MnFeCo (I4mm), +2% uniaxial strain along [100] by MEAM (force field) → energy relative to the unstrained structure 0.506 meV atom⁻¹, σ_uniaxial (tensile > 0) 0.635 GPa
ordered Sc0.5Al0.5N (C2/m), biaxially strained by +2% in the (001) plane by DFT (LDA) → energy relative to the unstrained structure 11.16 meV atom⁻¹, mean in-plane normal stress in the tension-positive convention 8.961 GPa
In4Ga2P3Sb3 (Cm), ε_biax = +1.6% in the (001) plane, all other strains zero by DFT-PBEsol → energy relative to the unstrained structure 5.235 meV atom⁻¹, mean in-plane normal stress in the tension-positive convention 1.886 GPa
Ba3HfZr2O9 (Cmmm), biaxially strained by +1.5% in the (001) plane by DFT-PBEsol → energy relative to the unstrained structure 6.891 meV atom⁻¹, mean in-plane normal stress in the tension-positive convention 5.131 GPa